DFT results

## Ga5 N3 O3 [#25]
r2SCAN results
ΔEf: -1.22 eV per atom

## Na6OTe2 [P-3m1]
PBEsol results
ΔEf: -1.01 eV per atom

## Co1 La2 Mn1 Si6 [#38]
BLYP results
remark: doubtful: it includes the strain energy of another functional's geometry
ΔEf: -0.37 eV per atom

## Nb1 Ta1 V1 [#74]
HSE06 results
ΔEf: 0.03 eV per atom

## Ge2 N1 P3 [#4]
PET-OMAD-S (machine-learned potential) results
ΔEf: 0.11 eV per atom

## Ca1 Hf2 O6 Sr1 [#44]
LDA results
ΔEf: -3.81 eV per atom

## Al1 As2 Ga3 N2 [#35]
r2SCAN results
ΔEf: -0.34 eV per atom

## BaMgSbH [P3m1]
mBEEF results
ΔEf: -0.83 eV per atom

## Ga1 Si1 Ti1 [#63]
PBEsol results
ΔEf: -0.59 eV per atom

## Be4 Hg1 S5 [#160]
r2SCAN results
ΔEf: -0.94 eV per atom

## Ba1 Ni1 Se3 [#194]
LDA results
remark: doubtful: it includes the strain energy of another functional's geometry
ΔEf: -0.87 eV per atom

## F2 I1 Na3 [#164]
PBEsol results
ΔEf: -2.11 eV per atom

## In1 Mg1 Zr2 [#139]
MACE-MPA-0 (machine-learned potential) results
ΔEf: -0.19 eV per atom

## L12 TaCo3 [#221]
SevenNet-l3i5 (machine-learned potential) results
ΔEf: -0.27 eV per atom

## Cr2FeIr9 [P-3m1]
BLYP results
remark: doubtful: it includes the strain energy of another functional's geometry
ΔEf: -0.11 eV per atom

## Ga2 In1 N4 Sb1 [#160]
HSE06 results
ΔEf: 0.17 eV per atom